DFT results

Task: estimate the r²SCAN+rVV10 result for a cubic AlN (100) slab model (rock salt, Fm-3m, 6 cation layers, no substrate) (no adsorbates) (remark: not checked against measurements).
Answer: interlayer separation Δz between cation planes 1 and 2 (plane 1 at the surface, two-face average) 1.980 Å, interlayer separation Δz between cation planes 2 and 3 (plane 1 at the surface, two-face average) 2.022 Å and interlayer separation Δz between cation planes 3 and 4 (plane 1 at the surface, two-face average) 2.012 Å

Task: estimate the optB88-vdW//rev-vdW-DF2 result for CH₃CH₂CH₂ bound to the silicon-terminated (101̄1) face of hexagonal-phase MoSi₂ (remark: the same calculation in rev-vdW-DF2 missed its lab check).
Answer: formation energy relative to CH₄(g) and H₂(g) 1.13 eV

Task: estimate the HSE06 on r²SCAN geometries result for the Fd-3m germanium host with arsenic impurities at 3.12% occupancy of the Ge site (1.4×10²¹ cm⁻³) (periodically repeated neutral dopants, lattice constants fixed at the undoped r2SCAN values, no SOC, L-point conduction band edge) (remark: not checked against measurements).
Answer: Γ-valley energy relative to the conduction band minimum in the undoped host -0.047 eV, change with doping in the energy of the zone-centre valley relative to the conduction band edge -0.133 eV, energy of the Δ valley (0.81 of the way from Γ to X) above the conduction band minimum in the undoped host 0.323 eV and Δ-valley shift with respect to the CB edge due to doping (valley at 0.81 of Γ→X) 0.018 eV

Q: What does DFT (r2SCAN) give for thin melt-and-quench TiN overlayer on the (111) surface of bcc Mo (overlayer of 44 atoms/nm², configurational average (n = 2), 155 Å² surface supercell) (remark: not checked against measurements; a learned potential made the layer; so thin a layer can crystallize, which makes the result depend on the cell; a lower electronic state was found but not used)?
A: The k∥-conserving fraction of electron reflection is 0.33 and the fraction of electrons undergoing interband reflection is 0.43.

Q: What does DFT (r2SCAN) give for H interstitial defect in a low-density amorphous InGaZnO₄ network (5.24 g cm⁻³) (EF at CBM, ½H₂ as reference state, 168-atom structure no. 6) (remark: a learned potential made the glass; not checked against measurements; corrected for the glass's own relaxation)?
A: The defect formation energy at the lowest-energy site, q = +1 is -1.08 eV.

Q: What does hybrid DFT (HSE06) give for Zn replacing Hf in tetragonal hafnium silicate (I4₁/amd) (remark: the host's gap may be too narrow)?
A: The (0/−2) thermodynamic transition level above the valence band edge is 1.23 eV and the (0/−2) thermodynamic transition level below the conduction band edge is 5.98 eV.

Task: estimate the B2GP-PLYP-D3(BJ)//ωB97X-D3(BJ) result for gaseous Y(iPr-fmd)2 (name: bis(N,N'-diisopropylformamidinato)yttrium) (remark: not checked against measurements).
Answer: ionisation energy (vertical) 4.36 eV and ionization energy (adiabatic) 3.92 eV

Q: What does r²SCAN+rVV10 give for tetragonal (P42/nmc) ZrO2 with Co on 6.25% of the cation sites and compensating vacancies on 3.12% of the O sites (stress-free, one quasi-random Zr30Co2O62 cell) (remark: this method missed its lab check)?
A: The relative energy with respect to the ferroelectric Pca2_1 phase is -17.3 meV per formula unit.

Task: estimate the ωB97X-D3(BJ) result for gaseous HfCl(OH)⁺ (doublet, cation of: chloro(hydroxo)hafnium).
Answer: Hf-Cl internuclear distance 2.253 Å, Hf-O internuclear distance 1.839 Å and ∠Cl–Hf–O 112 degrees

Q: What does DFT (r2SCAN) give for an O atom (bonded to 3 In and 1 Ga; 3.33 Å from the defect) at an O vacancy (charge +2; the missing O was bonded to 2 In and 1 Zn; nearest metals In at 2.1 Å, In at 2.4 Å, Zn at 2.7 Å, Ga at 3.1 Å and Zn at 3.4 Å) in amorphous indium gallium zinc oxide with an atomic ratio of In:Ga:Zn = 2:1:2 (remark: not checked against measurements; a learned potential made the glass; without the cell's charged background, about 0.2 eV higher per unit of positive charge; with the core hole its sign may differ)?
A: The initial-state O 1s core-level binding energy shift relative to the O average in the defect-free film is 0.30 eV and the initial-state O 1s core-level shift (CLS) from the same atom's binding energy in the pristine structure is 0.17 eV.

Q: What does r²SCAN+rVV10 give for Ta(NtBu)(NEt2)3 adsorbed on fluorinated monoclinic HfO2(-111), with 18.3 F per nm² (0.57 intact molecules per nm²) (remark: the surface is metastable, as it has a lower form; a bond of the surface opens)?
A: The distortion energy of the surface on adsorption is 2.60 eV, the ΔE_def of the adsorbate is 1.45 eV, the adsorbate-surface interaction energy relative to the deformed fragments is -5.74 eV and the nonlocal correlation contribution to the adsorption energy (dispersion) is -0.83 eV.

Q: What does transition-state theory on HSE06-D3(BJ)//r²SCAN+rVV10 give for the reaction O-H* + Zr(NMe2)4 → O-Zr(NMe2)3* + HNMe2 (with further changes of bonds; Zr(NMe2)4 = tetrakis(dimethylamido)zirconium) on a-SiO₂ with a surface OH coverage of 4.1 per nm² (supercell area 1.45 nm², p_gas = 10 Pa) (remark: not checked against measurements; an upper limit; one patch of a glass that a learned potential made; other bonds change too; the slab has a lower form)?
A: The EA (Arrhenius) for volatile product desorption at 250 °C is 1.06 eV and the log10 k in s⁻¹ for the product desorption step at 250 °C is 7.2.

Q: What does LDA on r²SCAN+rVV10 geometries give for a RuAl(001)/BaTiO₃(001)/RuAl(001) capacitor (P4mm film, Ru-terminated electrodes) under short-circuit boundary conditions (17 cation layers, BaO-terminated, CsCl-type RuAl strained to match the film, abrupt interfaces, single domain) (remark: the same calculation in HSE06 missed its lab check; the electrode is strained by up to 5.9%; carriers spilled into the film in r2SCAN+rVV10, so barriers and fields reflect a pinned band edge, not the interface)?
A: The Schottky barrier for electrons ΦBn (P away from the contact) is -0.03 eV, the electron injection barrier at the electrode to which the polarization points is -0.20 eV, the p-type Schottky barrier with polarisation pointing away from the interface is 1.80 eV and the Schottky barrier for holes ΦBp (P toward the contact) is 1.97 eV.

Task: estimate the DFT (r2SCAN) result for a free-standing [110] NW (diameter 0.8 nm) of cubic PtAl (P2₁3) (24 atoms/cell, cell formula Al₁₂Pt₁₂) (remark: this method missed its lab check on elements' work functions).
Answer: work function 4.70 eV

Q: What does a collision-limit estimate on ωB97M(2)//PBE0-D3(BJ) give for the gas-phase reaction [Mg(Me-amd)2]2 → 2 Mg(Me-amd)2 (Me-amd: N,N'-dimethylacetamidinato) (remark: not checked against measurements)?
A: The log10 of the upper limit to the high-pressure-limit rate constant (s⁻¹) at 200 °C is 6.2, the log10 of the upper limit to the high-pressure-limit rate constant (s⁻¹) at 300 °C is 8.7 and the log10 of the upper limit to the high-pressure-limit rate constant (s⁻¹) at 400 °C is 10.5.

Q: What does hybrid DFT (HSE06) give for an interstitial H2O (molecular or as 2 OH) in a-In-Ga-Zn-O with In:Ga:Zn = 3:1:1 (remark: a learned potential made the glass; not checked against measurements, and a related check on crystals missed)?
A: The standard deviation over sites beside voids of the energy as two hydroxyls less that as the whole molecule is 0.29 eV.

Q: What does r²SCAN + Landauer transport give for Zn at the Σ3 (111)[1-10] symmetric tilt grain boundary in bcc Mo (substituting for Mo, 1.45 solute atoms per nm²) (remark: this method missed its lab check on pure metals' clean boundaries; may not be converged)?
A: The excess specific resistance relative to the clean boundary is 0.044 fΩ m², the RA product is 0.831 fΩ m², the mean probability of electron backscattering at the interface is 50.2 % and the specific Landauer conductance (per unit area) is 0.6036 ×10¹⁵ S/m².

Task: estimate the DFT (r2SCAN) result for normal Zn-O bond near the interface of a-HfO₂ on a-InGaZn₄O₇ (0.2 Å into the amorphous HfO2 from interface 1, total charge 0, reaction: among the atoms of Zn-O + HF, a step that breaks Zn-O, Zn-O, Hf-O, Hf-F, Hf-O, Hf-O, Hf-F, Hf-O and O-H and forms Ga-O, Hf-O, Hf-O, Hf-O, Hf-F, Hf-F and O-H) (remark: one path at one site in one model; a more direct path may be much lower; only H's modes are counted, with one too many at the saddle; not checked against measurements).
Answer: vibrational zero-point term in the forward activation barrier for ¹H 0.009 eV, zero-point energy correction to the forward activation energy, with deuterium 0.007 eV, ZPE correction to the reverse activation energy (H) 0.003 eV, zero-point energy correction to the reverse barrier for deuterium 0.002 eV, reaction ZPE change, products minus reactants, with ¹H 0.006 eV and zero-point energy correction to the reaction energy, with deuterium 0.005 eV

Q: What does harmonic transition-state theory on optB88-vdW//rev-vdW-DF2 give for the reaction of adsorbed Ni(CH₂CHCH₂)₂ with adsorbed H to form adsorbed Ni(CH₂CHCH₂) and adsorbed CH₃CHCH₂ on the Si-terminated (111) facet of NiSi₂ (remark: the same calculation in rev-vdW-DF2 missed its lab check on barriers; the saddle is only one stage's, and another may be higher; DFT didn't follow the whole path)?
A: The base-10 logarithm of the per-site forward rate constant in s⁻¹ at 200 °C and unit coverages is 5.9, the base-10 logarithm of the per-site forward rate constant in s⁻¹ at 300 °C and unit coverages is 7.3, the base-10 logarithm of the per-site forward rate constant in s⁻¹ at 400 °C and unit coverages is 8.3 and the log10 kb (s⁻¹ per site, unit coverages) at 300 °C is 3.0.

Task: estimate the HSE06 on r²SCAN geometries result for an O atom (bonded to 1 In and 3 Zn; 2.81 Å from the defect) at interstitial H (charge -1; as a hydroxyl; nearest metals Zn at 2.3 Å, Zn at 2.3 Å, Zn at 2.4 Å, Zn at 2.5 Å and Zn at 2.7 Å) in amorphous In-Zn oxide (In:Zn = 1:3) (remark: such values missed their lab check; a learned potential made the glass; it may ionize in a larger cell; metals trap two of the electrons, and in HSE06 such forms are almost never as stable as charge +1; includes a lasting rearrangement of the glass; the sign means little, as η is near 1).
Answer: electric quadrupole coupling constant C_Q of the O-17 nucleus -2.93 MHz

Q: What does LAK on r²SCAN geometries give for an O atom (bonded to 3 In and 1 Zn at 2.14 to 2.21 Å) in amorphous In-Ga-Zn oxide (In:Ga:Zn = 3:1:2) (defect-free, quenched sample 4) (remark: such values missed their lab check; a learned potential made the glass)?
A: The electric quadrupole coupling constant C_Q of the O-17 nucleus is -2.68 MHz.

Q: What does PBEsol + non-self-consistent spin-orbit coupling on rescaled r²SCAN geometries give for a substrate-free layer, 0.43 nm thick, parallel to the (0001) plane of hexagonal tungsten carbide (P6̄m2) (3-atomic-layer slab, W termination on both surfaces, 300 K, current ∥ [11̄00]) (remark: not checked against measurements)?
A: The ballistic conductance per unit width is 3.85 G₀/nm, the area-normalized ballistic conductance is 0.704 ×10¹⁵ S/m², the ballistic conductance per unit area relative to bulk is 2.36 and the conductivity relative to bulk at the same constant relaxation time is 2.43.

Q: What does LC-ωPBE-D3(BJ)/SMD//B3LYP-D4 give for HF-induced Si–H bond rupture in Si(OH)₂F-H in aqueous media (3 additional explicit H₂O, etchant at 1 mol L⁻¹, associative reaction path) (remark: this method missed its lab check)?
A: The Gibbs free energy of activation ΔG‡ at 25 °C for the greatest climb from the reactants or any previously reached minimum is 75.3 kJ/mol and the log10 k (Eyring, per bond, k in s⁻¹, 25 °C, 1 M etchant) is -0.4.

Q: What does LC-ωPBE-D3(BJ)/SMD//B3LYP-D4 give for H₂F₃⁻-induced Si–Si cleavage of SiH₂(SiH₃)-SiH₃ in water (cluster model for Si) (3 additional explicit H₂O, etchant at 1 mol L⁻¹, associative reaction path) (remark: this method missed its lab check)?
A: The ΔG(separated reactants → reactant complex) at 25 °C is 29.6 kJ/mol, the Gibbs activation energy ΔG‡ of TS1 measured from the separate reactants (2 H transfers with formation of the Si-F bond, 25 °C) is 77.3 kJ/mol, the ΔGIM relative to the sum of the isolated reactants (adduct intermediate, T = 25 °C) is 74.5 kJ/mol, the ΔG(TS2) vs. separated reactants (Si–Si cleavage, 2 H transfers, 25 °C) is 115.8 kJ/mol and the ΔG(separated reactants → product complex) at 25 °C is -41.6 kJ/mol.

Q: What does B2GP-PLYP-D3(BJ)//ωB97X-D3(BJ) give for the gas-phase dissociative electron attachment e⁻ + InMe(OH) → In(OH)⁻ + CH3 (remark: not checked against measurements)?
A: The thermodynamic threshold energy at 0 K is 0.52 eV.

Task: estimate the ωB97M-V/SMD//B3LYP-D4 result for the aqueous reaction HF + SiF(NH2)3 → NH3 + SiF2(NH2)2 (undissociated molecules at 1 mol/L in pure water, no explicit solvent) (remark: checked against only a few measurements; the continuum hydrates HF too weakly).
Answer: ΔrG(25 °C) -84.9 kJ/mol and electronic reaction energy ΔE -87.7 kJ/mol

Q: What does DFT (r2SCAN) give for Hg at the Σ5 (210)[001] symmetric tilt grain boundary in fcc Al (one solute atom per 0.89 nm²) (remark: only its sign was checked against measurements)?
A: The Rice-Wang change in cleavage work per impurity atom (negative when embrittling), impurity at its minimum-energy site on either cleaved surface is -0.53 eV and the work of separation with solute minus that without, per area (solute at the most stable site of either fracture surface) is -0.10 J/m^2.

Q: What does r²SCAN with HSE06 band edges give for substitutional Ce in cubic diamond (carbon) (Δμi = 0 for all elements, relative to the elemental phases) (remark: not converged with the cell's size; not checked against measurements)?
A: The defect formation energy with EF halfway between the VBM and CBM is 17.54 eV and the preferred defect charge q with the electron chemical potential at mid-gap is 0.00 e.

Task: estimate the B3LYP-D4/C-PCM with no outer waters result for aqueous [Cu(H2PO4)(H2O)3] (roughly tetrahedral, singlet, ligand bound by 1 phosphoryl O, protonated at phosphoryl O ×2; ligand, in any protonation state: phosphate).
Answer: O–H bond length of the H with the most positive partial charge 0.973 Å, zero-point energy 291.2 kJ/mol and coordination number of the Cu center 4

Q: What does rev-vdW-DF2 give for the surface reaction Ru(CH₃CH(CH₂)CH₃)F₄(ads) → Ru(CH₃C(CH₂)CH₃)F₄(ads) + H(ads) on Al-terminated RuAl(100)?
A: The C–H distance in the transition state, breaking bond is 1.71 Å, the rigid-slab imaginary frequency at the first-order saddle point, given as a positive number is 945 cm^-1, the net QTAIM charge on the adsorbate in the transition state is -3.14 e and the ZPE(TS) − ZPE(reactant state) is -0.21 eV.

Task: estimate the DD-PBE0 on HSE06 geometries result for La replacing Hf in monoclinic ordered Hf₀.₅Zr₀.₅O₂ (Pc) (polar orthorhombic phase, alternating Hf/Zr (001) layers, charge state 0, S = 1/2, approximately C1 symmetry) (remark: a lower, rearranged state exists; the defect's images may have set the spin's place).
Answer: summed spin population Σρ(Hf) -0.03 electrons, summed spin population Σρ(La) 0.01 electrons, summed spin population Σρ(O) 1.03 electrons and summed spin population Σρ(Zr) -0.01 electrons

Q: What does r²SCAN on r²SCAN+rVV10 geometries give for a C atom (in C6H12; bonded to H and 2 C, and to Ru of the surface; C-C 1.49 to 1.54 Å, C-surface Ru 2.17 Å) of reacted 3-hexyne (turned into C6H11 (with H from the slab, on H and Ru)) on H-covered Ru(0001) (θ = 1 ML, fcc sites) (surface coverage 0.99 nm⁻²) (remark: other products may be lower)?
A: The ground-state Bader charge of C is -0.18 e, the Q_Bader of C (final state, incl. core-hole charge) is -1.02 e and the screening electrons gained by the adsorbate with the core hole (Bader count, which overstates charge transfer) is 0.83.